Simulation summary

- UAm2N4 (Pbam, no. 55): r²SCAN magnetisation 1.35 T, spin polarisation at Fermi level 100 %
- TiTa3S6 (P6322, no. 182): r²SCAN magnetisation 0.066 T, spin polarisation at Fermi level 81 %